Calculated properties

formula; space group; system; functional; remark; result
MgV2O6; C2/m, #12; biaxially strained by -0.8% in the (001) plane; DFT-r2SCAN; doubtful: this method may have relaxed the cell to another structure than the given one; "E_strain 0.297 meV atom⁻¹; average in-plane normal stress (+ tensile, − compressive) -0.414 GPa"
Pb3ZnSTe2Se; Pm, #6; +2.4% uniaxial deformation along [001], cell otherwise fixed; DFT-PBEsol; -; "E_strain 2.670 meV atom⁻¹; uniaxial stress σ (positive in tension) 1.146 GPa"
pseudobrookite-type Al2TiO5; -; [001] axis strained uniaxially by +2%; DFT-r2SCAN; -; "E_strain 2.724 meV atom⁻¹; uniaxial stress σ (positive in tension) 4.143 GPa"
Zn2SSe; I-42d; +0.5% biaxial strain in the (110) plane; DFT-PBEsol; -; "E_strain 0.426 meV atom⁻¹; average in-plane normal stress (+ tensile, − compressive) 0.658 GPa"